Simulation summary

At the ωB97X-D3(BJ) level, gaseous NbMe3⁻ (quartet, anion of: trimethylniobium) shows a Nb–C distance (center to ligand) of 2.234 Å and a C-Nb-C bond angle of 114 °.